First-principles data

Within DFT (r2SCAN), interstitial H in Ni6IrCu (P-6m2) is found to have a binding energy of one added H atom of -0.11 eV, a volume that one added H atom takes up of 2.0 Å³, a change of the cell's net moment with one H atom added of -0.48 μB and a net moment lost on adding one H atom of 0.48 μB. Within DFT (r2SCAN), trigonal Mn$_{2}$Ni$_{3}$In intermetallic (P-3m1, trigonal) is found to have a density of 8.35 g/cm³, an energy above competing phases of 44 meV/atom, a cohesive energy of 4.03 eV/atom and a states at Fermi level of 0.79 per eV per atom. Within derived from HSE06, and from the study of a defect (r2SCAN, against HSE06's band edges), a H interstitial in cubic BaLa$_{2}$O$_{4}$ (barium lanthanum oxide) (Fd-3m, cubic) is found to have a formation energy of H⁺ at hydrogen's donor level of 1.63 eV. CsZn2AlTe4 (C222_1, #20) was studied in DD-r2SCANH with spin-orbit coupling, where its calculated band gap equals 2.54 eV. Sc2(CO3)3 (R32) was studied in DFT (r2SCAN), where its volume equals 12.0 Å³/atom. Within HSE06+D3, rhombohedral Li$_{2}$HfCl$_{6}$ (lithium hafnium chloride) (R-3, rhombohedral) is found to have a calculated band gap of 5.40 eV. The (110) surface of CuAlTe2 (I-42d) was studied in r2SCAN+rVV10, where its semilocal ionisation energy equals 4.99 eV and its semilocal electron affinity equals 3.29 eV. hexagonal BeAl$_{2}$C$_{2}$ (beryllium aluminum carbide) (P6$_{3}$/mmc, hexagonal) was studied in DFT (r2SCAN), where its energy of formation equals -0.11 eV/atom. Within DFT (r2SCAN), monoclinic TlBi$_{2}$In$_{3}$S$_{9}$ (thallium bismuth indium sulfide) (P2$_{1}$/m, monoclinic) is found to have a shear modulus of 18 GPa and a Young's modulus of 45 GPa. Within hybrid DFT (HSE06), orthorhombic GdTeBr (Pnma, orthorhombic) is found to have a calculated band gap of 2.77 eV. a beta1-ZnNi(101) slab (P4/mmm, tetragonal) was studied in RPBE, where its adsorption energy of CH3 by RPBE equals 1.13 eV. Within the study of adsorption in HSE06 (starting from r2SCAN's structures), a trigonal Au$_{12}$Ti$_{28}$Si$_{2}$C$_{21}$(0001) slab (P-3, trigonal) is found to have an adsorption energy of H by HSE06 of -0.38 eV, an adsorption energy of Cl by HSE06 of -0.84 eV and an adsorption energy of H less that of Cl by HSE06 of 0.46 eV. Within DFT (r2SCAN), Ti5Os2O2 (P4/mmm) is found to have a bulk modulus of 226 GPa. SC16 GaAs (Pa-3) was studied in DFT (r2SCAN), where its density equals 5.70 g/cm³, its energy above competing phases equals 164 meV/atom, its cohesive energy equals 3.14 eV/atom and its states at Fermi level equals 0.00 per eV per atom. As measured, GaAs (F-43m) has a density of 5.32 g/cm³ (semi-insulating) and a cohesive energy of 3.26 eV per atom (printed per chemical bond, four bonds per atom pair). a Nb$_{2}$GeC MAX phase(10-12) slab was studied in r2SCAN+rVV10, where its work function equals 3.75 eV. Within DFT (r2SCAN), a triclinic Zr$_{15}$Hf$_{4}$ScLiO$_{39}$(011) slab (P1, triclinic) (remark: may be polar) is found to have a surface energy of 1.25 J/m2.